r²SCAN predicts that Cd₃CuTi₈ (No. 12) (remark: doubtful: the cell and its end members may not have kept one structure) has a mixing energy relative to Ti₂Cu and Ti₂Cd in the I4/mmm structure of 44.14 meV per atom.